r2SCAN on HSE06 geometries predicts that the Ga-Ga pair (Ga$_\text{As}$–Ga$_\text{As}$) in gallium arsenide GaAs (charge +1, spin 1/2, about Cs symmetry, nucleus: As with 4 Ga at 2.45 to 2.47 Å, 3.39 Å from the atom with the most spin, mean of 2 alike) (remark: the ground state is unsure) has a quadrupole coupling eQVzz/h of ⁷⁵As of 45.4 MHz and a net spin on the atom (in its Voronoi cell) of 0.058 electrons.